r2SCAN molecular dynamics predicts that the recoil ejection of Hf(OH) from the surface of a-HfO₂ with 6.7 OH nm⁻² (kick along the outward normal to the group Hf(OH) as a whole, which has 5 Hf-O bonds to the surface and whose Hf lies 3.64 Å below the highest atom, 1.19 nm² cell at 0 K, one trajectory after a recoil of 21.96 eV, the departing fragment being the kicked atoms with any ligands that hung on them, less any that have broken away) (remark: may be off, as the trajectory didn't conserve energy well; a learned potential made the glass) has an E_⊥ of the departing fragment at 259.5 fs of 2.32 eV.